DFT results

r2SCAN+rVV10 run on Bi_n (n = 5) on O-precovered Mo(110) (½ ML O in threefold hollows, 2×1 periodicity) (remark: this method missed its lab check; reactions weren't searched for, so a lower one may exist) finished: ΔE (surface-bond-breaking vs lowest-energy intact configuration) = -0.07 eV
r2SCAN+rVV10 run on a 3-atom Nb cluster on β-Si3N4(10-10) with 4.5 NH2 and 4.5 NH per nm² (remark: this method missed its lab check; reactions weren't searched for, so a lower one may exist) finished: ΔE (surface-bond-breaking vs lowest-energy intact configuration) = -2.30 eV
r2SCAN+rVV10 run on a 5-atom Fe cluster on hydroxylated monoclinic HfO2(-111), with 2.3 terminal OH and 2.3 bridging OH per nm² (remark: this method missed its lab check; reactions weren't searched for, so a lower one may exist) finished: ΔE (surface-bond-breaking vs lowest-energy intact configuration) = -1.13 eV
r2SCAN+rVV10 run on supported Re_3 cluster on 1L PtSe2 (1T polytype) (remark: this method missed its lab check; reactions weren't searched for, so a lower one may exist) finished: ΔE (surface-bond-breaking vs lowest-energy intact configuration) = -5.17 eV
DFT-PBEsol run on a 5-atom W cluster on θ-TaN(0001), with a full layer of NH in the places of the next N (remark: an idealized termination; the same calculation in r2SCAN+rVV10 missed its lab check; reactions weren't searched for, so a lower one may exist) finished: ΔE (surface-bond-breaking vs lowest-energy intact configuration) = -6.79 eV
r2SCAN+rVV10 run on a 5-atom W cluster on monolayer MoTe2 (remark: this method missed its lab check; reactions weren't searched for, so a lower one may exist) finished: ΔE (surface-bond-breaking vs lowest-energy intact configuration) = -10.98 eV
r2SCAN+rVV10 run on a 2-atom Au cluster on W(110), with half a layer of O in threefold hollows (2×1) (remark: this method missed its lab check; reactions weren't searched for, so a lower one may exist) finished: ΔE (surface-bond-breaking vs lowest-energy intact configuration) = 0.13 eV
r2SCAN+rVV10 run on a 2-atom W cluster on bare monoclinic WO3(001) (remark: this method missed its lab check; reactions weren't searched for, so a lower one may exist) finished: ΔE (surface-bond-breaking vs lowest-energy intact configuration) = -0.65 eV
r2SCAN+rVV10 run on supported Mn4 cluster on low-cristobalite SiO2(101) covered with OSiMe3 at 2.4 groups/nm² and OH at 2.4 groups/nm² (remark: this method missed its lab check; reactions weren't searched for, so a lower one may exist) finished: ΔE (surface-bond-breaking vs lowest-energy intact configuration) = -1.78 eV